When ZnCs2S2 (Ibam) is calculated with PET-OMat-S (machine-learned potential) (remark: without LO-TO splitting), the highest phonon wavenumber at q = 0 (without LO–TO splitting) is 276 1/cm.
When AlGaS3 (R3c) is calculated with PET-OMat-S (machine-learned potential) (remark: without LO-TO splitting), the highest phonon wavenumber at q = 0 (without LO–TO splitting) is 369 1/cm.